Computed values

crystal & space group & method & mean atomic volume [Å^3/atom] \\
\hline
KTl2SbBr6 & R3 & r²SCAN+rVV10 & 36.2 \\
LaZn2AlGe & P4/nmm & r²SCAN & 19.6 \\